Computed values

At the vdW-DF3-opt2 level, CdHg₂ZnTeS₃ in Amm2, No. 38 (remark: doubtful: it includes the strain energy of another functional's geometry) shows an alloy formation enthalpy from the Amm2 parent compounds CdHg₂ZnTe₄ and CdHg₂ZnS₄ of 7.529 meV per atom.